Calculated properties

With r²SCAN with semicore states, we obtain for an O atom (bonded to 1 Ga and 3 Zn at 1.81 to 2.09 Å) in melt-quenched amorphous InGaZnO4 (quench rate 3 K/ps) (melt-quench model no. 2, without defects) (remark: such values missed their lab check; a learned potential made the glass; the sign means little, as η is near 1) an electric quadrupole coupling constant C_Q of the O-17 nucleus of -3.19 MHz.